## orthorhombic Y<sub>2</sub>AcSeS<sub>3</sub> (Cmcm, orthorhombic), (023) facet
r²SCAN results
work function φ: 3.56 eV

## hexagonal NaBC (P6<sub>3</sub>/mmc, hexagonal)
r²SCAN results
volume: 9.5 A^3/atom

## Ti2Ir2SnTe (I-42d), (102) surface
r²SCAN results
γ<sub>surf</sub>: 1.71 J/m²

## orthorhombic Lu<sub>2</sub>Cr<sub>3</sub>O<sub>12</sub> (Fddd, orthorhombic)
r²SCAN results
shear modulus G: 34 GPa
tensile modulus: 89 GPa

## tetragonal tantalum (P4<sub>2</sub>/mnm, tetragonal), (310) facet
r²SCAN results
work function φ: 4.07 eV
expt.: Ta (body-centered cubic, Im-3m): work function 4.12 eV (thermionic)

## tetragonal AlGe<sub>3</sub>V<sub>8</sub>O<sub>16</sub> (P-4m2, tetragonal)
r²SCAN results
largest local moment: 2.00 Bohr magnetons
spontaneous magnetization: 0.00 T
modulus of the electron spin polarization P(E<sub>F</sub>): 0.00 %
energy gain of the FM state over the most stable alternative spin configuration: -301 meV per magnetic atom

## rhombohedral SmMoN<sub>3</sub> (R3c, rhombohedral)
HSE06 results
remark: 4f levels left out
computed band gap: 2.10 eV

## Cs2GeCl4 (P21212), (021) surface
r2SCAN+rVV10 results
γ<sub>surf</sub>: 0.20 J/m²